{"formula": "Mo2TaTi", "sg": "P4mm, no. 99", "xc": "PET-OMat-S (machine-learned potential)", "V/N [Å^3/atom]": 16.5}
{"formula": "V3W3Mo2", "sg": "Immm", "case": "(100) surface, 6.1 Å film", "xc": "PBEsol", "calculated electronic band gap [eV]": 0.00}